When tetragonal Pt4AuCu in P4/mmm is calculated with r2SCAN+SOC, the atomic volume is 15.0 Å³ per atom.

As measured, bulk Sc5Si3 (P63/mcm) has a band gap of 0 eV (metallic, no gap). When the (101) surface of Sc5Si3 in I4/mcm (7.1 Å film) is calculated with DFT-HSE06, the computed band gap is 0.00 eV.

When neutral Al on the Sc site (Al(Sc)) in tetragonal ScPt6Al in P4/mmm (32-atom cell) is calculated with DFT-PBEsol, the DOS near EF (about ±0.4 eV) is 0.556 states/eV per atom.

When rhombohedral Na2MgCoF6 in R3 is calculated with DFT-HSE06, the C44 is 38.72 GPa, the largest on-site spin moment is 2.736 μB, the Poisson's ratio νH in the Hill approximation is 0.297, the aggregate compressional wave velocity VP is 6.014 km s⁻¹, the shear sound speed (polycrystalline) is 3.232 km s⁻¹ and the elastic Debye temperature θD is 470.4 K.